DFT results

At the transition-state theory on ωB97M-V//r2SCAN+rVV10 level, the reaction O-H* + Si(OH)(OtBu)3 → O-Si(OtBu)3* + H2O (Si(OH)(OtBu)3 = tris(tert-butoxy)(hydroxy)silane) on methylated amorphous SiO2 as a model for SiOCH, with 2.8 Si–CH3 nm⁻² and 1.4 OH nm⁻² (supercell area 1.45 nm², p_gas = 10 Pa) (remark: r2SCAN+rVV10 missed its lab check on sticking probabilities; one patch of a glass that a learned potential made; the slab may have a lower form; with estimated vibrations) shows a log₁₀ of the net reaction rate per surface site (s⁻¹) at 150 °C, side reactions ignored of -10.6, a log₁₀ of the net reaction rate per surface site (s⁻¹) at 250 °C, side reactions ignored of -9.4, a log₁₀ of the net reaction rate per surface site (s⁻¹) at 350 °C, side reactions ignored of -8.6 and a log₁₀ of the net reaction rate per surface site (s⁻¹) at 450 °C, side reactions ignored of -7.9.